TASK on r2SCAN geometries predicts that W-doped anatase TiO2 (I41/amd) with 6.25% of the Ti sites substituted (1.8×10²¹ cm⁻³) (periodic charge-neutral doping, pristine r2SCAN lattice constants, SOC not included) (remark: not checked against measurements) has a mean energy of the majority-spin W d level in the conduction band (above the valence band edge) of 3.52 eV, a bottom of the majority-spin W d level in the conduction band (above the valence band edge) of 2.80 eV, a top of the majority-spin W d level in the conduction band (above the valence band edge) of 3.85 eV, a filling of the majority-spin W d level in the conduction band of 54 % and a share on W of the majority-spin W d level in the conduction band of 44 %.